DFT results

[PBEsol on r2SCAN geometries] MoP (P6̄m2), Sn diffusion by exchange with a vacancy, Mo-site species + V_Mo pair, chemical-potential range cut off by elemental precipitation or spontaneous vacancies, stability against other compounds not imposed (remark: the same calculation in r2SCAN missed its lab check; a structure wasn't relaxed in its final electronic state; an upper bound; diffusion in real samples may be far faster): activation energy of diffusion with equilibrium vacancies, Mo-rich = 5.79 eV, activation energy of diffusion with equilibrium vacancies, P-rich = 4.26 eV
[r2SCAN meta-GGA] non-crystalline In–Ga–Zn oxide with [In]:[Ga]:[Zn] = 5:1:6, O atom (bonded to 1 In and 3 Zn; 3.69 Å from the defect) at an O vacancy with one H 2.5 Å away (charge -1; as H on metal; the missing O was bonded to 2 In and 2 Zn; the metals nearest to the vacant site are In at 1.6 Å, In at 1.9 Å, In at 2.5 Å, Zn at 2.5 Å and Zn at 2.8 Å) (remark: such values missed their lab check; a learned potential made the glass; it may ionize in a larger cell; metals trap two of the electrons, and in HSE06 such forms are almost never as stable as charge +1; includes a lasting rearrangement of the glass; the sign means little, as η is near 1): ¹⁷O quadrupole coupling C_Q (eQV_zz/h) = -1.92 MHz, EFG asymmetry parameter η = 0.99
[DD-PBE0 on HSE06 geometries] alpha-Al2O3 (R-3c), interstitial Mo, charge +1, spin 1/2, about Ci symmetry, nucleus: Al with 6 O at 1.83 to 2.00 Å, 2.85 Å from the atom with the most spin, mean of 2 alike (remark: the sign means little, as η is near 1): ²⁷Al CQ = -2.38 MHz
[r2SCAN meta-GGA] OsAl (Pm3̄m), suspended 1.17 nm diameter [100]-oriented nanowire, 24 atoms/cell, cell formula Al₁₂Os₁₂, 300 K, I ∥ wire axis (remark: not checked against measurements; magnetic here, unlike the bulk, perhaps spuriously; functionals differ widely on its moments): ballistic conductance Gb with EF shifted by -0.2 eV = 13.5 G₀, ballistic conductance Gb with EF shifted by -0.1 eV = 12.0 G₀, ballistic conductance Gb with EF shifted by +0.1 eV = 12.0 G₀, ballistic conductance Gb with EF shifted by +0.2 eV = 11.4 G₀